Computed values

| compound | symmetry | case | functional | energy of formation [eV] |
|---|---|---|---|---|
| Pd₄Bi₃ | #139 | Va(Pd)⁰ center (14-fold site), palladium-rich, 35 atoms/cell | SevenNet-l3i5 (machine-learned potential) | -0.03 |